Calculated properties

Compound	Symmetry	Theory	Remark	Result
NaZn(OH)3·3H2O	P-1	HSE06	-	calculated lowest direct bandgap 5.64 eV; bandgap calculated with spin–orbit coupling (SOC) 5.62 eV
AcBaAsTe	R3m	HSE06	-	calculated lowest direct bandgap 1.61 eV; bandgap calculated with spin–orbit coupling (SOC) 1.21 eV; calculated E_g^dir (with SOC) 1.45 eV
Rb3La3CeS8	R-3m	HSE06	-	calculated lowest direct bandgap 2.67 eV; bandgap calculated with spin–orbit coupling (SOC) 2.53 eV
Rb3O4F	Immm	HSE06	-	calculated lowest direct bandgap 2.31 eV
CuSrNaF6	P312	HSE06	-	calculated lowest direct bandgap 4.34 eV
CdCeKCl6	P-31c	r²SCAN+U	-	calculated lowest direct bandgap 2.16 eV
ScNi2SbO6	R3	GW (G0W0@r²SCAN)	-	calculated lowest direct bandgap 3.94 eV; bandgap calculated with spin–orbit coupling (SOC) 3.91 eV; quasiparticle weight at the valence band maximum 0.70; Z_CBM 0.81
TbHI2	R3m	HSE06	4f levels left out	calculated lowest direct bandgap 3.95 eV; bandgap calculated with spin–orbit coupling (SOC) 3.48 eV; calculated E_g^dir (with SOC) 3.77 eV
CsDyS2O8	P-3	HSE06	4f levels left out	calculated lowest direct bandgap 7.61 eV
FeOF	Pmn21	HSE06	-	calculated lowest direct bandgap 3.99 eV
C45H27EuO6	P1	HSE06	-	calculated lowest direct bandgap 0.22 eV
BaPd3F9	C2221	HSE06	-	calculated lowest direct bandgap 1.13 eV
Ta2CaSr3O9	P21/c	r2SCAN	-	calculated lowest direct bandgap 4.31 eV; bandgap calculated with spin–orbit coupling (SOC) 4.22 eV
Ca2H3B5O11	C2	HSE06	-	calculated lowest direct bandgap 7.55 eV; bandgap calculated with spin–orbit coupling (SOC) 7.37 eV
AgIrK2H6	P-3m1	HSE06	-	calculated lowest direct bandgap 3.82 eV; bandgap calculated with spin–orbit coupling (SOC) 3.81 eV; calculated E_g^dir (with SOC) 3.81 eV
Tl2SrCdCl6	R-3	r²SCAN+rVV10	-	calculated lowest direct bandgap 4.60 eV; bandgap calculated with spin–orbit coupling (SOC) 4.28 eV